Computed values

We ran r2SCAN+rVV10 on Al2Zn2S5 in R-3m, #166 and found that its E_f is -1.0 eV atom⁻¹. We ran r2SCAN+rVV10 on MgUF6 in R-3 and found that its K_0 is 25 GPa. We ran r²SCAN on AlLiNa4Se4 in I-4, #82 and found that its E_f is -1.2 eV atom⁻¹. We ran GGA-PBE on Ga2Hf3 in P4/mbm, #127 and found that its modulus of rigidity is 72 GPa and its modulus of elasticity is 179 GPa.